crystal & space group & theory & result & measured \\
\hline
Cs2MgBr4 & Pnma & r2SCAN+rVV10 & density 3.78 g/cm^3; energy relative to competing phases 23 meV atom⁻¹; E_coh per atom 3.25 eV per atom & - \\
Ta2WBC & Cmcm, No. 63 & r2SCAN meta-GGA & density 15.24 g/cm^3; energy relative to competing phases 85 meV atom⁻¹; E_coh per atom 8.09 eV per atom; density of states at the Fermi level 0.34 per eV per atom & - \\
ordered In0.5Al0.5Sb & I-42d, No. 122 & r2SCAN+rVV10 & density 5.05 g/cm^3; energy relative to competing phases -1 meV atom⁻¹; E_coh per atom 3.22 eV per atom & - \\
CsTlFe2Se4 & Cm & r2SCAN+rVV10 & density 5.57 g/cm^3; energy relative to competing phases 5 meV atom⁻¹; E_coh per atom 3.69 eV per atom & - \\
In3S5 & C2, No. 5 & r2SCAN meta-GGA & density 4.12 g/cm^3; energy relative to competing phases 79 meV atom⁻¹; E_coh per atom 3.39 eV per atom & - \\
NiMnSe2 & R3m, No. 160 & r2SCAN meta-GGA & density 5.59 g/cm^3; energy relative to competing phases 97 meV atom⁻¹; E_coh per atom 3.77 eV per atom & - \\
CoSnF7 & Cmcm, No. 63 & r2SCAN meta-GGA & density 4.28 g/cm^3; energy relative to competing phases 1 meV atom⁻¹; E_coh per atom 3.99 eV per atom & - \\
EuMgAu & Pnma, No. 62 & DFT (PBE) & density 8.21 g/cm^3; energy relative to competing phases -74 meV atom⁻¹; E_coh per atom 2.82 eV per atom; density of states at the Fermi level 0.88 per eV per atom & - \\
BiMnVO5 & P-1, No. 2 & DFT (PBEsol) & density 5.99 g/cm^3 & - \\
RbKNb2O6 & P4mm, No. 99 & r2SCAN meta-GGA & density 5.05 g/cm^3; energy relative to competing phases 19 meV atom⁻¹; E_coh per atom 5.88 eV per atom & - \\
Rb2NiP2 & Cmcm, No. 63 & r2SCAN meta-GGA & density 3.60 g/cm^3; energy relative to competing phases -40 meV atom⁻¹; E_coh per atom 3.15 eV per atom & - \\
CsI & P-6m2 & DFT (PBE) & density 0.83 g/cm^3; energy relative to competing phases 162 meV atom⁻¹; E_coh per atom 2.42 eV per atom & CsI (Pm-3m): density = 4.5 g/cm³ (Na-activated phosphor); CsI (bcc, Pm-3m): cohesive energy = 2.67 eV per atom \\
Li2SnS3 & C2/m & r2SCAN+rVV10 & density 3.52 g/cm^3; energy relative to competing phases -23 meV atom⁻¹; E_coh per atom 3.72 eV per atom & Li2SnS3 (monoclinic, C2/c): density = 3.507 g/cm³ (X-ray density) \\
Li3CaF5 & Cmcm & r2SCAN meta-GGA & density 2.97 g/cm^3; energy relative to competing phases 62 meV atom⁻¹; E_coh per atom 4.71 eV per atom & - \\
molybdenum(II) chloride & C2/m, No. 12 & r2SCAN+U+rVV10 & density 3.61 g/cm^3; energy relative to competing phases 153 meV atom⁻¹ & MoCl2 (amorphous): density = 3.714 g/cm³ (298 K) \\
MnCoSi2 & Pmn2_1, No. 31 & DFT (PBE) & density 5.88 g/cm^3; energy relative to competing phases 157 meV atom⁻¹; E_coh per atom 4.88 eV per atom; density of states at the Fermi level 0.69 per eV per atom & - \\
TmNiBeB & P212121 & DFT (PBE) & density 8.35 g/cm^3; energy relative to competing phases 146 meV atom⁻¹; density of states at the Fermi level 0.22 per eV per atom & - \\
CaMn2As2 & I4/mmm, No. 139 & r2SCAN meta-GGA & density 4.87 g/cm^3; energy relative to competing phases 84 meV atom⁻¹; E_coh per atom 3.69 eV per atom & - \\
GaAlO3 & R32, No. 155 & r2SCAN meta-GGA & density 5.30 g/cm^3; E_coh per atom 5.67 eV per atom & - \\
GdBe2Si2 & I4/mmm, No. 139 & r2SCAN meta-GGA & density 5.16 g/cm^3; E_coh per atom 4.53 eV per atom; density of states at the Fermi level 0.291 per eV per atom & - \\
CrAs & P63/mmc & DFT (PBE) & density 6.47 g/cm^3; energy relative to competing phases 18 meV atom⁻¹; E_coh per atom 3.73 eV per atom; density of states at the Fermi level 0.39 per eV per atom & CrAs (B31 (MnP type), Pnma): density = 6.81 g/cm³ \\
Na2PbI4 & C2/m, No. 12 & r2SCAN+rVV10 & density 4.78 g/cm^3; energy relative to competing phases 36 meV atom⁻¹; E_coh per atom 2.72 eV per atom & - \\
TaNb2Os4Ir & Amm2, No. 38 & r2SCAN meta-GGA & density 17.61 g/cm^3; E_coh per atom 7.85 eV per atom; density of states at the Fermi level 0.379 per eV per atom & - \\
Hg3Al2Br8 & P-1 & r2SCAN+D4 & density 4.86 g/cm^3; energy relative to competing phases 8 meV atom⁻¹ & - \\
LiTlPdF6 & R-3 & r2SCAN meta-GGA & density 5.69 g/cm^3; energy relative to competing phases 65 meV atom⁻¹; E_coh per atom 3.47 eV per atom & - \\
double perovskite LiBa2ReO6 & Fm-3m & r2SCAN meta-GGA & density 6.99 g/cm^3; energy relative to competing phases -89 meV atom⁻¹; E_coh per atom 5.62 eV per atom & - \\
ThNi9Si4 & I4_1/amd, No. 141 & r2SCAN meta-GGA & density 7.88 g/cm^3; E_coh per atom 5.00 eV per atom; density of states at the Fermi level 0.89 per eV per atom & - \\
Cs2Pb2S3 & Cm & r2SCAN meta-GGA & density 4.79 g/cm^3; E_coh per atom 3.22 eV per atom & - \\
MnFeRu6 & Cmcm, No. 63 & DFT (PBEsol) & density 11.67 g/cm^3; density of states at the Fermi level 0.89 per eV per atom & - \\
K4CoMo4O15 & P-3 & r2SCAN+U & density 3.72 g/cm^3; energy relative to competing phases -3 meV atom⁻¹ & - \\
Cs2NaIrO4 & I4/mmm, No. 139 & r2SCAN meta-GGA & density 5.59 g/cm^3; E_coh per atom 3.94 eV per atom & - \\
Ti3Ni7Be2 & R-3m, No. 166 & r2SCAN meta-GGA & density 6.89 g/cm^3; E_coh per atom 4.86 eV per atom; density of states at the Fermi level 0.72 per eV per atom & - \\